DFT results

| Crystal | Symmetry | Functional | Result | lab value |
|---|---|---|---|---|
| cesium lutetium oxide CsLuO₂ | R3, no. 146 | r²SCAN | ΔH_f -2.8 eV/atom | - |
| C49 Si₂Ti | Cmcm, no. 63 | GGA-PBEsol | lowest principal resistivity ρ_min at 300 K (phonon scattering only) 12.17 uOhm cm; maximum-to-minimum directional resistivity ratio 2.75; ρ_ph(77 K) from Ziman's resistivity formula 0.94 uOhm cm; temperature coefficient of the phonon-limited resistivity at 300 K 0.44 % per K; Drude scattering time τ at 300 K 27.1 fs; unscreened plasma energy ħω_p calculated with the PBEsol functional 3.41 eV | Si2Ti (Fddd): plasma energy 4.2 eV (optical) |